Computed values

Mo3VS6Se2 (space group #187), Sb dopant on a S site (Sb_S) (site 2 of 3), 1 in 18; PBEsol+DMFT; maximum dynamically screened moment of a d shell in the paramagnetic state 0.602 μB; largest unscreened (instantaneous) d-shell local moment 1.891 μB
FeMn2S4 (space group Cm), neutral Mn vacancy (4-fold site), 28-atom cell; PBEsol+DMFT; maximum dynamically screened moment of a d shell in the paramagnetic state 4.003 μB; largest unscreened (instantaneous) d-shell local moment 4.115 μB
NaMn3O6 (space group #12), (010) slab, 8.4 Å film; PBEsol+DMFT; maximum dynamically screened moment of a d shell in the paramagnetic state 3.875 μB; largest unscreened (instantaneous) d-shell local moment 3.973 μB
Cu2Sb-type MnAlGe (space group P4/nmm), Fe substituting for Al, 1 in 8; PBEsol+DMFT; maximum dynamically screened moment of a d shell in the paramagnetic state 2.178 μB; largest unscreened (instantaneous) d-shell local moment 2.723 μB
hexagonal pentavanadium trisilicide, Nb dopant on a vanadium site (Nb_V) (15-fold site), 1 in 20; PBEsol+DMFT; maximum dynamically screened moment of a d shell in the paramagnetic state 0.412 μB; largest unscreened (instantaneous) d-shell local moment 1.951 μB
η-Mn3N2 (space group I4/mmm), As substituting for Mn (5-fold site), 1 in 24; PBEsol+DMFT; maximum dynamically screened moment of a d shell in the paramagnetic state 4.224 μB; largest unscreened (instantaneous) d-shell local moment 4.327 μB
Cs2AuMnBr6 (space group #139), neutral antisite Au on the Cs sublattice (Au_Cs), 30-atom cell; PBEsol+DMFT; maximum dynamically screened moment of a d shell in the paramagnetic state 4.379 μB; largest unscreened (instantaneous) d-shell local moment 4.453 μB
MnGaGe (space group #129), vanadium dopant on a Ga site, 1 in 8; PBEsol+DMFT; maximum dynamically screened moment of a d shell in the paramagnetic state 2.638 μB; largest unscreened (instantaneous) d-shell local moment 3.044 μB
Ca3Cu2Mn2Sb4 (space group #164), neutral Ca monovacancy (V_Ca) (9-fold site), 33-atom cell; PBEsol+DMFT; maximum dynamically screened moment of a d shell in the paramagnetic state 3.827 μB; largest unscreened (instantaneous) d-shell local moment 3.928 μB
hexagonal gallium monotelluride (space group #194), Co dopant on a Ga site (Co_Ga), 1 in 16; PBEsol+DMFT; maximum dynamically screened moment of a d shell in the paramagnetic state 2.592 μB; largest unscreened (instantaneous) d-shell local moment 2.706 μB
MgMn2F6 (space group #148), (0001) slab, 15.2 Å film; PBEsol+DMFT; maximum dynamically screened moment of a d shell in the paramagnetic state 4.932 μB; largest unscreened (instantaneous) d-shell local moment 4.939 μB
CoPt (space group #129), (110) slab, 7.6 Å film; PBEsol+DMFT; maximum dynamically screened moment of a d shell in the paramagnetic state 1.675 μB; largest unscreened (instantaneous) d-shell local moment 1.936 μB; quasiparticle mass renormalization 4.246
MnPt2Cu6 (space group #12), (100) slab, 10.5 Å film; PBEsol+DMFT (remark: not the ground state); maximum dynamically screened moment of a d shell in the paramagnetic state 3.715 μB; largest unscreened (instantaneous) d-shell local moment 3.836 μB
InMnTiS3 (space group Cmcm), neutral In vacancy, 36-atom cell; PBEsol+DMFT (remark: not the ground state); maximum dynamically screened moment of a d shell in the paramagnetic state 3.568 μB; largest unscreened (instantaneous) d-shell local moment 3.736 μB
DyFe4Si2 (space group #136), (100) slab, 3.5 Å film; PBEsol+DMFT; maximum dynamically screened moment of a d shell in the paramagnetic state 2.274 μB; largest unscreened (instantaneous) d-shell local moment 2.600 μB
Y2Pt4InAl, slab cut parallel to the (10-10) plane, about 8 Å thick, with Ni for the outermost Pt; PBEsol+DMFT; maximum dynamically screened moment of a d shell in the paramagnetic state 0.166 μB; largest unscreened (instantaneous) d-shell local moment 0.979 μB; quasiparticle mass renormalization 1.292
B20 cobalt monosilicide, Ag dopant on a Si site (Ag_Si), 6.25% Ag; PBEsol+DMFT; maximum dynamically screened moment of a d shell in the paramagnetic state 0.169 μB; largest unscreened (instantaneous) d-shell local moment 1.304 μB
PtNi2Ag3O6 (space group C2/m), neutral O vacancy (site 1 of 2), 36-atom cell; PBEsol+DMFT; maximum dynamically screened moment of a d shell in the paramagnetic state 1.828 μB; largest unscreened (instantaneous) d-shell local moment 1.876 μB
Ti3Ru (space group #225), W dopant on a Ti site (W_Ti) (next to 4 Ru and 4 Ti), 1 in 24; PBEsol+DMFT; maximum dynamically screened moment of a d shell in the paramagnetic state 0.685 μB; largest unscreened (instantaneous) d-shell local moment 1.778 μB
wolframite-type scandium orthotantalate, Cr dopant on a Sc site (Cr_Sc), 1 in 4; PBEsol+DMFT; maximum dynamically screened moment of a d shell in the paramagnetic state 2.945 μB; largest unscreened (instantaneous) d-shell local moment 3.077 μB
CrPd4 (space group #87), (110) slab, 12.9 Å film; PBEsol+DMFT (remark: not the ground state); maximum dynamically screened moment of a d shell in the paramagnetic state 4.280 μB; largest unscreened (instantaneous) d-shell local moment 4.378 μB
ZrNi8Zn3 (space group P3m1), neutral Zn vacancy (next to 12 Ni and 4 Zn), 36-atom cell; PBEsol+DMFT; maximum dynamically screened moment of a d shell in the paramagnetic state 0.198 μB; largest unscreened (instantaneous) d-shell local moment 1.004 μB
Fe5Co (space group #123); PBEsol+DMFT; maximum dynamically screened moment of a d shell in the paramagnetic state 1.998 μB; largest unscreened (instantaneous) d-shell local moment 2.445 μB
Mn2BrI5 (space group Amm2); PBEsol+DMFT; maximum dynamically screened moment of a d shell in the paramagnetic state 4.310 μB; largest unscreened (instantaneous) d-shell local moment 4.403 μB